Simulation summary

[PET-OMat-S (machine-learned potential)] TiTaNb2C3 (R3m), (11-20) surface, 7.8 Å film: specific surface energy = 3.02 J m-2
[MS-PBEl] BaAg3In (I4mm), (100) surface, 10.0 Å film: density of electronic states g(E) within roughly 0.2 eV on either side of the Fermi level = 0.389 states/eV per atom
[PBEsol] BaAgSi (P63/mmc), (11-20) surface, 6.6 Å film: specific surface energy = 0.84 J m-2
[HSE06] In2S2Se (001) surface (C2/c), 8.9 Å thin film: calculated direct gap Eg,dir = 2.521 eV
[HSE06] Ca4ZrPd5 (101) surface (P4/mmm), 10.1 Å thin film: density of electronic states g(E) within roughly 0.2 eV on either side of the Fermi level = 0.489 states/eV per atom
[r²SCAN+rVV10] Hf3Co2NiSi3 (P3m1): calculated band gap Eg = 0.00 eV
[HSE06] MgLa3Zn4 (R-3m): density of electronic states g(E) within roughly 0.2 eV on either side of the Fermi level = 0.649 states/eV per atom
[OFR2] Pb3Sn2HgTe6 (Pm), substitutional Sb impurity at the Te site (next to 5 Pb and 1 Sn), substituted fraction x = 1/12 (remark: doubtful: the cells may differ in a second way, such as a distortion that only some of them made, so their differences needn't come from the stated change): density of electronic states g(E) within roughly 0.4 eV on either side of the Fermi level = 0.335 states/eV per atom